DFT results

* NaAgTiWO6 [R3]: LDA (VWN) effective mass of electrons 1.20 m0
* LiNbO3-type TiFeO3, V_{Ti} (q = 0), 40-atom cell: DFT-PBE (remark: doubtful) net spin magnetization integrated over the cell 0.427 μ_B, maximum site-projected spin moment 3.631 μ_B